{"formula": "N1 S1 Ta2", "sg": "Amm2", "case": "uniaxial strain ∥ [010]: +2.4%", "xc": "DFT (PBE)", "calculated band gap Eg [eV]": 0.00}
{"formula": "Be1 Cd2 Hg1 S4", "sg": "Pm", "xc": "SCAN", "calculated minimum direct energy gap [eV]": 1.294}
{"formula": "Br2 F2 Ti1", "sg": "Cmmm", "xc": "GLLB-SC", "harmonic average of the effective mass of holes over crystal directions [m₀]": 1.187}
{"formula": "Ge1 Ru4 Si3", "sg": "R3", "xc": "DFT (PBEsol)", "volume per atom [Å³/atom]": 13.2}
{"formula": "B1 Fe1 Ni1", "sg": "Fmmm", "case": "(010) plane strained biaxially by -3%", "xc": "DFT (PBE)", "magnetization M [μ_B/atom]": 0.59}
{"formula": "Hf1 O5 W1", "sg": "Amm2", "xc": "r2SCAN meta-GGA", "volume per atom [Å³/atom]": 14.1}
{"formula": "Mo3 S8 W1", "sg": "Pmm2", "xc": "GFN1-xTB (tight binding)", "remark": "doubtful: it relaxed to a cell whose proportions differ from the given one's by over 8%", "bulk modulus B [GPa]": 56}
{"formula": "Ti2IrPtSi4", "sg": "Pm", "case": "-3% biaxial strain in the (100) plane", "xc": "DFT-LDA", "DOS near EF (about ±0.2 eV) [states/eV per atom]": 0.374, "ΔE vs. the undeformed cell [meV atom⁻¹]": 26.23, "mean in-plane normal stress in the tension-positive convention [GPa]": -10.38}